Within r2SCAN and HSE06, V4O5(AsO4)2 (No. 1) is found to have a maximum squared thickness-shear coupling factor of 4.2 %, a maximum effective transverse piezoelectric coefficient e_31,f of 0.85 C/m2 and a highest figure of merit for piezoelectric energy harvesting of 5.4 GPa. zinc-blende MnSe (F-43m) was studied in r2SCAN and HSE06, where its maximum squared thickness-shear coupling factor equals 0.5 %, its maximum effective transverse piezoelectric coefficient e_31,f equals 0.09 C/m2 and its highest figure of merit for piezoelectric energy harvesting equals 0.13 GPa. Within r²SCAN, wurtzite-derived zinc titanium nitride is found to have a maximum squared thickness-shear coupling factor of 2.5 %, a maximum effective transverse piezoelectric coefficient e_31,f of 0.78 C/m2 and a highest figure of merit for piezoelectric energy harvesting of 4.1 GPa. Within r²SCAN, RbGa3 (No. 119) is found to have a maximum squared thickness-shear coupling factor of 0.2 %, a maximum effective transverse piezoelectric coefficient e_31,f of 0.15 C/m2 and a highest figure of merit for piezoelectric energy harvesting of 0.08 GPa. Be2SnGeP4 (No. 82) was studied in r²SCAN, where its maximum squared thickness-shear coupling factor equals 0.1 %, its maximum effective transverse piezoelectric coefficient e_31,f equals 0.09 C/m2 and its highest figure of merit for piezoelectric energy harvesting equals 0.1 GPa. Within r2SCAN+rVV10 and r2SCAN, MgHg2S3 (Imm2) is found to have a maximum squared thickness-shear coupling factor of 10.0 %, a maximum effective transverse piezoelectric coefficient e_31,f of 0.70 C/m2 and a highest figure of merit for piezoelectric energy harvesting of 3.7 GPa. Within r2SCAN+rVV10 and r2SCAN, Ag2GeTe3 (Cmc21) is found to have a maximum squared thickness-shear coupling factor of 0.1 %, a maximum effective transverse piezoelectric coefficient e_31,f of 0.14 C/m2 and a highest figure of merit for piezoelectric energy harvesting of 0.13 GPa. Within r²SCAN, Sr2Cu2SeSF2 (No. 99) is found to have a maximum squared thickness-shear coupling factor of 0.4 %, a maximum effective transverse piezoelectric coefficient e_31,f of 0.10 C/m2 and a highest figure of merit for piezoelectric energy harvesting of 0.09 GPa. Within r2SCAN+rVV10 and r2SCAN, HgAl2Te4 (No. 82) is found to have a maximum squared thickness-shear coupling factor of 1.4 %, a maximum effective transverse piezoelectric coefficient e_31,f of 0.20 C/m2 and a highest figure of merit for piezoelectric energy harvesting of 0.38 GPa. NaSiBO4 (No. 173) was studied in r²SCAN, where its maximum squared thickness-shear coupling factor equals 1.2 %, its maximum effective transverse piezoelectric coefficient e_31,f equals 0.26 C/m2 and its highest figure of merit for piezoelectric energy harvesting equals 1.2 GPa. Within r²SCAN, defect chalcopyrite CdGa2S4 (I-4) is found to have a maximum squared thickness-shear coupling factor of 2.2 %, a maximum effective transverse piezoelectric coefficient e_31,f of 0.25 C/m2 and a highest figure of merit for piezoelectric energy harvesting of 0.79 GPa. Ba2SnS4 (No. 40) was studied in r2SCAN+rVV10 and r2SCAN, where its maximum squared thickness-shear coupling factor equals 9.6 %, its maximum effective transverse piezoelectric coefficient e_31,f equals 0.56 C/m2 and its highest figure of merit for piezoelectric energy harvesting equals 3.3 GPa. zinc(II) selenide (No. 160) was studied in r²SCAN, where its maximum squared thickness-shear coupling factor equals 0.1 %, its maximum effective transverse piezoelectric coefficient e_31,f equals 0.06 C/m2 and its highest figure of merit for piezoelectric energy harvesting equals 0.04 GPa. CdZn4Se5 (P3m1) was studied in r²SCAN, where its maximum squared thickness-shear coupling factor equals 0.3 %, its maximum effective transverse piezoelectric coefficient e_31,f equals 0.11 C/m2 and its highest figure of merit for piezoelectric energy harvesting equals 0.15 GPa. SrPbSiO4 (No. 19) was studied in r²SCAN, where its maximum squared thickness-shear coupling factor equals 1.0 %, its maximum effective transverse piezoelectric coefficient e_31,f equals 0.32 C/m2 and its highest figure of merit for piezoelectric energy harvesting equals 0.58 GPa. SrSiAs2 (I-42d) was studied in r2SCAN+rVV10 and r2SCAN, where its maximum squared thickness-shear coupling factor equals 26.6 %, its maximum effective transverse piezoelectric coefficient e_31,f equals 2.11 C/m2 and its highest figure of merit for piezoelectric energy harvesting equals 24.4 GPa. BaZn(BO3)F (No. 174) was studied in r²SCAN, where its maximum squared thickness-shear coupling factor equals 2.0 %, its maximum effective transverse piezoelectric coefficient e_31,f equals 0.37 C/m2 and its highest figure of merit for piezoelectric energy harvesting equals 1.8 GPa. MgBeS2 (No. 122) was studied in r²SCAN, where its maximum squared thickness-shear coupling factor equals 1.3 %, its maximum effective transverse piezoelectric coefficient e_31,f equals 0.30 C/m2 and its highest figure of merit for piezoelectric energy harvesting equals 1.4 GPa. Pb3ZrTi2O9 (No. 25) was studied in r²SCAN, where its maximum squared thickness-shear coupling factor equals 53.9 %, its maximum effective transverse piezoelectric coefficient e_31,f equals 5.31 C/m2 and its highest figure of merit for piezoelectric energy harvesting equals 38.5 GPa. Within r2SCAN+rVV10 and PBEsol+U, ZnMnGa4Se8 (No. 5) is found to have a maximum squared thickness-shear coupling factor of 0.3 %, a maximum effective transverse piezoelectric coefficient e_31,f of 0.11 C/m2 and a highest figure of merit for piezoelectric energy harvesting of 0.12 GPa. Within r²SCAN, TiRuIrAl (No. 216) is found to have a maximum squared thickness-shear coupling factor of 0.3 %, a maximum effective transverse piezoelectric coefficient e_31,f of 0.52 C/m2 and a highest figure of merit for piezoelectric energy harvesting of 0.62 GPa. Within r²SCAN, TaMnRuSn (No. 216) is found to have a maximum squared thickness-shear coupling factor of 0.4 %, a maximum effective transverse piezoelectric coefficient e_31,f of 0.55 C/m2 and a highest figure of merit for piezoelectric energy harvesting of 0.58 GPa. Within r2SCAN+rVV10 and r2SCAN, copper tungsten selenide (No. 111) is found to have a maximum squared thickness-shear coupling factor of 0.8 %, a maximum effective transverse piezoelectric coefficient e_31,f of 0.15 C/m2 and a highest figure of merit for piezoelectric energy harvesting of 0.42 GPa. MgMo2O2(PO4)2 (No. 1) was studied in r2SCAN+U and HSE06, where its maximum squared thickness-shear coupling factor equals 3.2 %, its maximum effective transverse piezoelectric coefficient e_31,f equals 0.70 C/m2 and its highest figure of merit for piezoelectric energy harvesting equals 3.4 GPa.